Computed values

Formula, Case, Method, Remark, Result
aqueous cleavage of the Si-O bond of Si(OH)F2-OH by OH⁻, "3 additional explicit water molecules, 1 M etchant, associative mechanism", DLPNO-CCSD(T)/CBS//B3LYP-D4 plus ωB97M-V/SMD solvation, this method missed its lab check, Gibbs free energy of activation ΔG‡ at 25 °C for the greatest climb from the reactants or any previously reached minimum 78.0 kJ mol⁻¹; log10(k_Eyring/s⁻¹) per bond at 25 °C with 1 mol/L etchant -0.9
aqueous-phase scission of the germanium–silicon bond in GeH(OH)2-SiH3 (a molecular model for SiGe) by the F⁻ ion, "3 additional explicit water molecules, 1 M etchant, associative mechanism", ωB97M-V/C-PCM//B3LYP-D4, this method missed its lab check; ωB97M-V's barriers for Ge and SiGe are far above those from measured etch rates, Gibbs free energy of activation ΔG‡ at 25 °C for the greatest climb from the reactants or any previously reached minimum 121.0 kJ mol⁻¹; log10(k_Eyring/s⁻¹) per bond at 25 °C with 1 mol/L etchant -8.4
aqueous cleavage of the Si-Si bond of SiH2-SiH2 in the ring SiH2(SiH2)4 (a cluster model of amorphous silicon) by F⁻, "3 additional explicit water molecules, 1 M etchant, associative mechanism", PBE0-D3(BJ)/SMD//B3LYP-D4, this method missed its lab check, Gibbs free energy of activation ΔG‡ at 25 °C for the greatest climb from the reactants or any previously reached minimum 88.3 kJ mol⁻¹; log10(k_Eyring/s⁻¹) per bond at 25 °C with 1 mol/L etchant -2.7
the aqueous cleavage of the Si-N bond of Si(NH2)3-NH2 (a cluster model of silicon nitride) by NH2OH (by its O), "3 further explicit waters, etchant at 1 mol/L, associative path", ωB97M-V/SMD//B3LYP-D4, this method missed its lab check; ωB97M-V's Si-N barriers are far below those from measured etch rates, Gibbs free energy of activation ΔG‡ at 25 °C for the greatest climb from the reactants or any previously reached minimum 63.3 kJ mol⁻¹; log10(k_Eyring/s⁻¹) per bond at 25 °C with 1 mol/L etchant 1.7; decimal logarithm of the second-order Eyring rate coefficient per bond in dm³ mol⁻¹ s⁻¹ at 25 °C and infinite dilution 1.7
hydrolysis of the Si–C bond of SiF3-CH3 (a low-k organosilicate cluster model) in aqueous solution, "pure water, 2 explicit water molecules added, associative alternative to the lowest pathway identified", DLPNO-CCSD(T)/CBS//B3LYP-D4 plus ωB97M-V/SMD solvation, this method missed its lab check, Gibbs free energy of activation ΔG‡ at 25 °C for the greatest climb from the reactants or any previously reached minimum 177.3 kJ mol⁻¹
"aqueous cleavage of the Si-C bond of Si(OH)3-CH=CH2 (a cluster model of a low-k film, as made or after a plasma) by acid hydrolysis with H3O⁺", "adduct-free direct pathway, 1 M etchant, 3 added explicit waters", ωB97M-V/C-PCM//B3LYP-D4, "this method missed its lab check; probably too high, as the hydronium must stay beside the bond", Gibbs free energy of activation ΔG‡ at 25 °C for the greatest climb from the reactants or any previously reached minimum 136.9 kJ mol⁻¹; log10(k_Eyring/s⁻¹) per bond at 25 °C with 1 mol/L etchant -11.2
splitting of Si(OH)F2-OSi(OH)3 (model cluster for SiO2) at its Si–O bond by the HF2⁻ anion together with the NH4⁺ cation in aqueous medium, "3 further explicit waters, etchant at 1 mol/L, its parts already together, a second alternative to the lowest path found, associative path", r²SCAN-D4/SMD//B3LYP-D4, this method missed its lab check, Gibbs free energy of activation ΔG‡ at 25 °C for the greatest climb from the reactants or any previously reached minimum 33.1 kJ mol⁻¹
the aqueous oxidation of the Si-Si bond of Si(OSiH3)(SiH3)(OH)-SiH3 (a cluster model of silicon with oxygen) by HO2⁻, "3 further explicit waters, etchant at 1 mol/L, multistep oxidation", ωB97M-V/C-PCM//B3LYP-D4, this method missed its lab check, Gibbs free energy of activation ΔG‡ at 25 °C for the greatest climb from the reactants or any previously reached minimum 28.3 kJ mol⁻¹; log10(k_Eyring/s⁻¹) per bond at 25 °C with 1 mol/L etchant 7.8